DFT results

crystal	symmetry	system	functional	remark	electronic density of states near the Fermi level (within about 0.4 eV) [states/eV per atom]
Si3CGe2	Cm	-	DFT (LDA)	-	0.082
zirconium tribromide (ZrBr₃)	No. 193	Hf substituting for Zr (Hf_Zr), 1 out of 6	SCAN	-	0.229
NbVN₂	No. 25	Sb substituting for Nb (Sb_Nb), dopant: Sb, 25%	DFT (r2SCAN)	doubtful: the average over energy may be far from the value at the Fermi level itself, and can even change the other way	0.181
Ta₃V₃B₄	No. 10	N substituting for B (N_B) (site 1 of 2), dopant: N, 25%	DFT (r2SCAN)	doubtful: the average over energy may be far from the value at the Fermi level itself, and can even change the other way	0.347
TiIrO₄	No. 65	neutral missing Ir atom (v_Ir), 24-atom simulation cell	PBE+U	-	0.506
Hf₃Zr₂Sn	No. 25	Pb substituting for Sn (Pb_Sn), dopant: Pb, 25%	DFT-PBEsol	-	0.944
indium monotelluride (InTe)	No. 225	-	PBE+D3(BJ)	-	0.424
Zr₆AlSiC₄	No. 187	-	DFT-PBE	-	0.294
NbWMo₂S₈	No. 25	neutral antisite W on the Mo sublattice (W_Mo) (site 2 of 2), 24-atom simulation cell	r²SCAN+rVV10	-	0.220
SnSi₃CGe₃	No. 25	-	DFT-PBEsol	-	0.175
Hf3NbN4	Pm-3m	neutral Hf-on-Nb antisite, 32-atom cell	DFT-PBE	doubtful	0.352
Mg₂AlB₆	No. 65	-	DFT-PBEsol	-	0.154